Calculated properties

the product complex of the gas-phase ligand exchange Ti(N(CH3)2)4 + AlI3 → Ti(N(CH3)2)3I + Al(N(CH3)2)I2 (singlet) was studied in ωB97X-D3(BJ), where its distance between the Ti and N atoms whose bond is broken in the reaction equals 2.24 Å, its Mayer bond order of the Ti–N bond broken in the reaction equals 0.44, its distance between the Al and I atoms whose bond is broken in the reaction equals 5.05 Å, its Mayer bond order of the Al–I bond broken in the reaction equals 0.00, its Ti–I distance (bond formed in the reaction) equals 2.69 Å and its MBO(Ti–I) for the bond formed during the reaction equals 1.10.